Crystal, Symmetry, Case, Functional, Result
ClPd2S3, "C2/m, no. 12", -, HSE06 hybrid DFT, calculated band gap 1.1 eV
Cu4SiS4, P-43m, -, r²SCAN+rVV10, density 4.72 g/cm³; energy above competing phases 116 meV/atom; cohesive energy 4.10 eV/atom
Li2CaAmH6, Fm-3m, -, HSE06 hybrid DFT, formation energy -0.5 eV/atom
F5Fe2H2N, "C2, no. 5", -, r²SCAN+U, largest atomic moment 4.01 μB; magnetisation 0.00 T; lead of parallel spins over the best other order -163 meV per magnetic atom
Cl9Cs3Mo2, "P-3m1, no. 164", bands: r2scan, r2SCAN meta-GGA, width W of the frontier d bands 0.80 eV; strongest hopping in the frontier d bands 0.160 eV; dimensions in which the strong hoppings join the ions 2; spread of the frontier d orbitals' levels 0.01 eV
Br6MnV2, "Pnn2, no. 34", -, r²SCAN+rVV10, formation energy -1.2 eV/atom
In4SnTeBr4, Imm2, -, HSEsol, calculated least direct gap 1.02 eV; density 5.47 g/cm³; energy above competing phases 36 meV/atom
In2NaRbTe4, "I-4, no. 82", -, HSE06 hybrid DFT, calculated least direct gap 1.61 eV